Crystal & Space group & Method & Result \\
\hline
La$_{3}$Ni$_{2}$Ga$_{4}$ & C2/m, #12 & r2SCAN meta-GGA & Im ε$_{inter}$ at ħω = 0.5 eV 49; Im ε$_{inter}$ at ħω = 0.75 eV 46; Im ε$_{inter}$ at ħω = 1 eV 44; Im ε$_{inter}$ at ħω = 1.25 eV 33; Im ε$_{inter}$ at ħω = 1.5 eV 27; Im ε$_{inter}$ at ħω = 2 eV 17 \\
Sr$_{3}$La$_{3}$Au$_{4}$ & Amm2, #38 & r2SCAN meta-GGA & intensity reflection coefficient at 450 nm 53 %; intensity reflection coefficient at 550 nm 65 %; intensity reflection coefficient at 633 nm 64 %; intensity reflection coefficient at 650 nm 64 % \\